Simulation summary

aqueous [La(NH3)(OH)(H2O)7]²⁺ ion, tricapped trigonal prismatic, singlet
functional: B3LYP-D4/C-PCM with no outer waters
bond length from La to ammonia: 2.709 Å
bond length from La to hydroxide: 2.472 Å
shortest bond length from La to water: 2.655 Å
longest bond length from La to water: 2.847 Å